Computed values

SrMg2FeH8 (space group P-3m1) | hybrid DFT (HSE06) | theoretical bandgap energy 3.9 eV
Pt3Zn2Ga (space group P-3m1) | DFT (r2SCAN) | theoretical bandgap energy 0.0 eV
LiCaI3 (space group P2_1/m) | hybrid DFT (HSE06) | theoretical bandgap energy 4.8 eV
CsNb4Br11 (space group Pmma) | hybrid DFT (HSE06) | theoretical bandgap energy 1.1 eV
V5W3O20 (space group P-1) | hybrid DFT (HSE06) | theoretical bandgap energy 1.8 eV
ZnInVF6 (space group C2) | r2SCAN+U | theoretical bandgap energy 1.7 eV
BaSrZnGe (space group F-43m) | hybrid DFT (HSE06) | theoretical bandgap energy 0.0 eV
Y(SH)2I (space group P21/m) | r2SCAN+rVV10 | theoretical bandgap energy 2.5 eV
ZnMnGa4S8 (space group C2) | hybrid DFT (HSE06) | theoretical bandgap energy 3.4 eV
Ag2Zn2F7 (space group Fd-3m) | hybrid DFT (HSE06) | theoretical bandgap energy 0.0 eV
Ni2Ge (space group P2_1/m) | hybrid DFT (HSE06) | theoretical bandgap energy 0.0 eV
SmUO4 (space group R-3m) | r2SCAN+U (remark: 4f levels left out) | theoretical bandgap energy 1.4 eV
Ca4Mg3Ag (space group P4/mmm) | DFT (r2SCAN) | theoretical bandgap energy 0.0 eV
CuAg12In3 (space group P4/mmm) | DFT (r2SCAN) | theoretical bandgap energy 0.0 eV
FrPtTeO6 (space group P312) | hybrid DFT (HSE06) | theoretical bandgap energy 1.1 eV
BaZn2(BO3)2 (space group P2_12_12_1) | hybrid DFT (HSE06) | theoretical bandgap energy 5.2 eV